First-principles data

We ran vdW-DF-C09 on PbTi2NbO6 (R32) and found that its density of states within about 0.2 eV of the Fermi energy is 0.600 states/eV per atom and its max. atomic spin moment m_s is 0.000 Bohr magnetons.

When Sn2GeSi (Pmm2, #25) (+0.75% (100) biaxial strain) is calculated with r²SCAN, the density of states within about 0.2 eV of the Fermi energy is 0.038 states/eV per atom, the strain energy is 1.166 meV atom⁻¹ and the average in-plane normal stress (+ tensile, − compressive) is 0.951 GPa.

When FeRuSi2 (P4/mmm, #123) (at 6 gigapascals) is calculated with GGA-PBE, the density of states within about 0.2 eV of the Fermi energy is 0.270 states/eV per atom and the mean magnitude of the group velocity on the Fermi surface is 3.068 10⁵ m/s.

When hcp Al is calculated with GGA-PBEsol, the density of states within about 0.2 eV of the Fermi energy is 0.424 states/eV per atom.

When TiSe2 (P42/nmc) (at 8 GPa) is calculated with GGA-PBE (remark: doubtful), the density of states within about 0.2 eV of the Fermi energy is 0.274 states/eV per atom.

When Cu4Ni (C2/m, #12) (-1% (100) biaxial strain) is calculated with DFT-LDA, the density of states within about 0.2 eV of the Fermi energy is 0.425 states/eV per atom, the strain energy is 2.187 meV atom⁻¹ and the average in-plane normal stress (+ tensile, − compressive) is -3.154 GPa.

When 1T-PtSe2 (P-3m1, #164) is calculated with PBE+D3(BJ), the density of states within about 0.2 eV of the Fermi energy is 0.244 states/eV per atom, the mean magnitude of the group velocity on the Fermi surface is 4.754 10⁵ m/s, the arithmetic mean of the Voigt and Reuss shear moduli is 44.19 GPa, the E_Hill is 109.7 GPa, the second-order elastic constant C11 is 192.9 GPa and the second-order elastic constant C12 is 61.33 GPa.

We ran LAK on CuPbO2 (P4/nmm, #129) and found that its density of states within about 0.2 eV of the Fermi energy is 0.243 states/eV per atom.

We ran GGA-PBE on SnNi4Si3 (R3, #146) and found that its density of states within about 0.2 eV of the Fermi energy is 0.451 states/eV per atom.

When YB2 (P6/mmm, #191) (keeping the ScB2 lattice) is calculated with LAK, the density of states within about 0.2 eV of the Fermi energy is 0.276 states/eV per atom and the mean magnitude of the group velocity on the Fermi surface is 6.130 10⁵ m/s.

We ran rSCAN on MoW2TaN4 (P-3m1, #164) (-2.4% (0001) biaxial strain) and found that its density of states within about 0.2 eV of the Fermi energy is 0.390 states/eV per atom.

We ran GGA-PBEsol on TiWAl (Fmm2) (-2.4% uniaxial strain along [010]) and found that its density of states within about 0.2 eV of the Fermi energy is 0.829 states/eV per atom, its strain energy is 7.458 meV atom⁻¹ and its uniaxial normal stress (compression negative) is -6.104 GPa.

We ran DFT-LDA on PtSeTe (P3m1, #156) and found that its density of states within about 0.2 eV of the Fermi energy is 0.352 states/eV per atom.

When Fe2CaAs2 (I4/mmm, #139) (keeping the CaPd2As2 lattice) is calculated with RPBE, the density of states within about 0.2 eV of the Fermi energy is 0.889 states/eV per atom, the spin polarisation of the electronic states near the Fermi level is -31.06 % and the max. atomic spin moment m_s is 1.617 Bohr magnetons. In the lab, unstrained Fe2CaAs2 (I4/mmm) shows an ordered moment of 0.8 μB (for Fe).

When InAg4Mg3 (R-3m, #166) (+0.5% (0001) biaxial strain) is calculated with revTPSS, the density of states within about 0.2 eV of the Fermi energy is 0.253 states/eV per atom.

When NiPtCoFe (Pmm2, #25) (+1.6% strain applied along the [010] axis) is calculated with GGA-PBE, the density of states within about 0.2 eV of the Fermi energy is 0.991 states/eV per atom, the mean magnitude of the group velocity on the Fermi surface is 2.824 10⁵ m/s, the spin polarisation of the electronic states near the Fermi level is -61.58 % and the max. atomic spin moment m_s is 2.758 Bohr magnetons.

When ZrSi4CGe4 (Imm2) is calculated with vdW-DF-C09, the density of states within about 0.2 eV of the Fermi energy is 0.293 states/eV per atom.

We ran PW91 on CdPb2SeTe2 (I4mm, #107) (+2% (001) biaxial strain) (remark: doubtful) and found that its density of states within about 0.2 eV of the Fermi energy is 0.050 states/eV per atom.

We ran GGA-PBEsol on InCuAgPd3 (P-6m2, #187) (at 2.5 gigapascals) and found that its density of states within about 0.2 eV of the Fermi energy is 0.367 states/eV per atom.

When AgSn (P4/mmm) is calculated with revPBE, the density of states within about 0.2 eV of the Fermi energy is 0.367 states/eV per atom and the mean magnitude of the group velocity on the Fermi surface is 11.80 10⁵ m/s.

When Th2SbN2 (I4/mmm, #139) (at 2 gigapascals) is calculated with r²SCAN, the density of states within about 0.2 eV of the Fermi energy is 0.201 states/eV per atom.

We ran GGA-PBEsol on PbCdMnFe (P4mm, #99) and found that its density of states within about 0.2 eV of the Fermi energy is 0.879 states/eV per atom, its mean magnitude of the group velocity on the Fermi surface is 2.647 10⁵ m/s, its spin polarisation of the electronic states near the Fermi level is -62.56 % and its max. atomic spin moment m_s is 3.513 Bohr magnetons.

When 1T-NbSe2 (-1.5% (0001) biaxial strain, out-of-plane dimension fixed) is calculated with GFN1-xTB (tight binding), the density of states within about 0.2 eV of the Fermi energy is 1.158 states/eV per atom, the mean magnitude of the group velocity on the Fermi surface is 2.248 10⁵ m/s, the strain energy is 2.973 meV atom⁻¹ and the average in-plane normal stress (+ tensile, − compressive) is -2.159 GPa.

When PtCo3Fe4 (P4/mmm, #123) is calculated with r²SCAN+rVV10, the density of states within about 0.2 eV of the Fermi energy is 0.693 states/eV per atom, the spin polarisation of the electronic states near the Fermi level is -59.49 % and the max. atomic spin moment m_s is 3.157 Bohr magnetons.

When NiCo2Ge2 (P3m1) is calculated with LAK, the density of states within about 0.2 eV of the Fermi energy is 0.749 states/eV per atom.

We ran r²SCAN+D3(BJ) on CuPt-type Ga2AsSb (-2.25% (0001) biaxial strain) and found that its density of states within about 0.2 eV of the Fermi energy is 0.009 states/eV per atom.

We ran DFT-LDA on NiCo2Si6 (P-3m1, #164) and found that its density of states within about 0.2 eV of the Fermi energy is 0.237 states/eV per atom.

We ran GGA-PBEsol on Mo2Zr4ON (P-3m1, #164) and found that its density of states within about 0.2 eV of the Fermi energy is 0.874 states/eV per atom.

When AlAgPtRu (F-43m, #216) is calculated with GGA-PBEsol, the density of states within about 0.2 eV of the Fermi energy is 0.925 states/eV per atom, the mean magnitude of the group velocity on the Fermi surface is 3.341 10⁵ m/s, the arithmetic mean of the Voigt and Reuss shear moduli is 55.79 GPa, the E_Hill is 153.6 GPa, the second-order elastic constant C11 is 240.3 GPa and the second-order elastic constant C12 is 189.6 GPa.

We ran r²SCAN on hcp Nb and found that its density of states within about 0.2 eV of the Fermi energy is 1.321 states/eV per atom.

We ran GGA-PBE on CoFeB2 (Imma, #74) and found that its density of states within about 0.2 eV of the Fermi energy is 0.575 states/eV per atom, its spin polarisation of the electronic states near the Fermi level is -30.09 % and its max. atomic spin moment m_s is 1.230 Bohr magnetons.

We ran r²SCAN on NbTi4N5 (C2/m, #12) (uniaxially strained by +2% along [100], zero transverse strain) and found that its density of states within about 0.2 eV of the Fermi energy is 0.432 states/eV per atom.